gamma-titanium monohydride [P42/mmc] by RPBE + Boltzmann transport with electron-phonon scattering (remark: the same calculation in r2SCAN missed its lab check on Hall coefficients for a constant mean free path; the lattice has imaginary phonons at 295 K in one or more functionals; so anisotropic that a polycrystal's value can lie far from the mean; may not be converged) -> ordinary weak-field Hall coefficient at 295 K (negative if electron-like) (field along a) 0.350 ×10⁻¹⁰ m³/C, ordinary weak-field Hall coefficient at 295 K (negative if electron-like) (field along c) 0.035 ×10⁻¹⁰ m³/C, ordinary weak-field Hall coefficient at 295 K (negative if electron-like) (averaged over directions) 0.245 ×10⁻¹⁰ m³/C, phonon-limited Hall mobility at 295 K (from the means over directions) 0.67 cm²/(V s)
amorphous In-Ga-Zn-O (In:Ga:Zn = 2:1:3), Zn atom (bonded to 4 O; 3.82 Å from the defect) at an O vacancy holding one H (charge +1; as H on metal; the missing O was bonded to 1 In, 2 Ga and 1 Zn; nearest metals Ga at 1.8 Å, Zn at 2.0 Å, Ga at 2.3 Å, In at 2.6 Å and In at 3.3 Å) by r²SCAN (remark: such values missed their lab check; a learned potential made the glass) -> quadrupole coupling C_Q of ⁶⁷Zn -31.8 MHz, field-gradient asymmetry η 0.67
methylated amorphous SiO2 with 2.8 × 10¹⁴ Si-CH3/cm² and 1.4 × 10¹⁴ OH/cm² (SiOCH model), reaction [C2H3O2]* + Ru(C6H6)(chd) → [C2H3O2]Ru(C6H6)* + chd (Ru(C6H6)(chd) = (benzene)(1,3-cyclohexadiene)ruthenium) at a full inhibitor layer of acetic acid (bound by AcOH + OH* → C2H3O2* + H2O; 0.7 per nm²), 1.45 nm² cell by rev-vdW-DF2//r2SCAN+rVV10 (remark: not checked against measurements; from a constrained structure, not a true saddle; one patch of a glass that a learned potential made; the products lie above the transition state; the slab may have a lower form) -> transition-state energy (relative to the separated reactants) 2.52 eV
the aqueous equilibrium [Al(H2O)6]³⁺ + SO3²⁻ ⇌ [Al(HSO3)(OH)(H2O)4]⁺ + H2O, ligand, in any protonation state: sulfite by PBE0-D3(BJ)/SMD//B3LYP-D4 with no outer waters (remark: the same calculation in ωB97M-V/SMD missed its lab check; the method's mean absolute error on like measurements is 8.8 log units) -> log10 of the binding constant at 25 °C 26.6
w-GaN:Gd with Gd at 33.3% of cation sites, (0001) film at +1% biaxial strain, one quasi-random Ga32Gd16N48 cell by LDA (remark: not checked against measurements) -> static permittivity perpendicular to c (at fixed strain) 12.42, static permittivity along c (at fixed strain) 16.09
a free-standing (100) film of 8 cation layers cut from tetragonal (P42/nmc) HfO2, indexed on a 3.6 × 3.6 × 5.2 Å cell, with 3 HCl taken up on each face per 37 Å² cell by one-shot HSE06 on r2SCAN+rVV10 orbitals and geometries (remark: not checked against measurements; some molecules are loosely bound and turn easily; sensitive to the arrangement of H; the k-mesh can miss a band edge) -> electron affinity (from the bulk band edge, mean of both faces) 2.80 eV
interstitial molecular H2 in amorphous InGaZnO4 quenched at 270 K/ps, mean over sites beside voids by DD-PBE0 + transition-state theory with r2SCAN prefactors (remark: a learned potential made the glass; not checked against measurements) -> log10 of the lowest-barrier hop's rate per second (charge 0, from H2 to one H on metal and a hydroxyl, at 100 °C) 6.1, log10 of the lowest-barrier hop's rate per second (charge 0, from H2 to one H on metal and a hydroxyl, at 250 °C) 7.7, log10 of the lowest-barrier hop's rate per second (charge 0, from H2 to one H on metal and a hydroxyl, at 400 °C) 8.6
Zn(C2H5)(acac) adsorbed on the Ru(0001) surface, acac: acetylacetonate by rev-vdW-DF2 (remark: this method missed its lab check on binding energies) -> harmonic free energy of adsorption at 10 Pa (200 °C) -1.12 eV, harmonic free energy of adsorption at 10 Pa (300 °C) -0.79 eV, harmonic free energy of adsorption at 10 Pa (400 °C) -0.46 eV
the gas-phase reaction Te(tBu)2 + HF → Te(tBu)F + isobutane by r2SCAN-D4//PBE0-D3(BJ) (remark: not checked against measurements; the barrier from the reactants' complex may be much higher) -> activation enthalpy at 298 K (one step, from separated reactants) 167.9 kJ/mol
(0001) surface of β-Si3N4 with NH2 and NH coverages of 6.0 and 6.0 nm⁻², C atom (in C4H10AlO; bonded to 3 H and Al) of the adsorbed product of the step N-H* + AlMe2(OiPr) → N-AlMe(OiPr)* + CH4, coverage 0.67 per nm² by r2SCAN ΔSCF on r2SCAN+rVV10 geometries (remark: not checked against measurements; the product may have lower forms) -> core-level C 1s binding-energy shift (relative to C bonded to 3 H and Al in gaseous AlMe2(OiPr)) -2.14 eV, initial-state part of the C 1s shift (relative to C bonded to 3 H and Al in gaseous AlMe2(OiPr)) -1.01 eV, final-state (screening) part of the C 1s shift (relative to C bonded to 3 H and Al in gaseous AlMe2(OiPr)) -1.13 eV
aqueous-phase scission of the yttrium–oxygen bond in YCl2(H2O)-OY(OH)2(H2O) (a molecular model for Y2O3) by the HF2⁻ ion, 3 further explicit waters, etchant at 1 mol/L, a path on which the metal first binds the new group by ωB97M-V/SMD//B3LYP-D4 (remark: this method missed its lab check; includes the metal's uptake of water; the metal may hold too few waters; forms with a further bridge, which can be much lower, were left out) -> electronic energy of the reactant complex relative to the separated reactants -199.7 kJ/mol, electronic energy of the first transition state relative to the separated reactants (Y-F forms) -189.1 kJ/mol, electronic energy of the first intermediate relative to the separated reactants (with the bond whole and a new group other than water on the metal) -234.2 kJ/mol, electronic energy of the second transition state relative to the separated reactants (Y-F forms) -197.5 kJ/mol, electronic energy of the second intermediate relative to the separated reactants (with the bond whole and a new group other than water on the metal) -251.0 kJ/mol, electronic energy of the third transition state relative to the separated reactants (2 H transfers) -197.5 kJ/mol
bare Mo(110) slab, reaction MoCl5 → MoCl4* + Cl* at a full inhibitor layer of tris(dimethylamino)(methyl)silane (bound by SiMe(NMe2)3 → SiC5H15N2* + C2H6N*; 1.3 per nm²), less one molecule per cell,, 1.54 nm² cell, gas at 10 Pa by transition-state theory on rev-vdW-DF2//r2SCAN+rVV10 (remark: not checked against measurements; an upper limit; its electronic state is in doubt; other bonds change too; with estimated vibrations) -> log10 of the net rate per site in s⁻¹, ignoring competing reactions (250 °C) 4.1, log10 of the net rate per site in s⁻¹, ignoring competing reactions (400 °C) 4.1, log10 of the net rate per site in s⁻¹, ignoring competing reactions (550 °C) 4.0
amorphous Al2O3 with 7.2 OH per nm², Mo(CO)6 adsorbed on a full inhibitor layer of bis(dimethylamino)dimethylsilane (bound by SiMe2(NMe2)2 + H* → SiC4H12N* + C2H7N; 1.8 per nm²), 1.11 nm² cell, gas at 10 Pa by transition-state theory on ωB97M-V//r2SCAN+rVV10 (remark: not checked against measurements; one patch of a glass that a learned potential made; the slab has a lower form; with estimated vibrations) -> log10 of the equilibrium fractional coverage by the intact molecule, ignoring reactions (250 °C) -7.8
Si substituting for Al at the coincidence interface of RuAl(110) with Si-terminated 3C-SiC(111), one solute atom per 1.64 nm², matched at 13:20 surface cells, rotated by 16.1°, SiC strained by 0.8% and -1.3% by GGA-PBEsol (remark: the same calculation in r2SCAN missed its lab check; an idealized interface, with no sites tried inside the SiC; includes a transfer of charge that parted faces wouldn't have) -> Rice-Wang change in the work of separation per solute atom (negative if embrittling) (solute on the SiC fracture surface) 2.76 eV
reaction of Si(OH)3-OH with the HF2⁻ ion in water that breaks the Si-O bond, 1 further explicit water, etchant at 1 mol/L, associative path by r2SCAN-D4/SMD//B3LYP-D4 (remark: this method missed its lab check; with so few waters the separated reactants lie too high, so the etchant seems too reactive) -> Gibbs energy barrier at 25 °C (largest rise from the reactants or any minimum reached first) 38.4 kJ/mol, log10 of the Eyring rate per bond in s⁻¹ (25 °C, 1 mol/L of etchant) 6.1
CHCOH* on Rh(111) by detailed balance with unit sticking on optB88-vdW//rev-vdW-DF2 (remark: the same calculation in rev-vdW-DF2 missed its lab check on binding energies) -> log10 of the desorption rate constant in s⁻¹ (200 °C) -17.2, log10 of the desorption rate constant in s⁻¹ (300 °C) -11.1, log10 of the desorption rate constant in s⁻¹ (400 °C) -6.8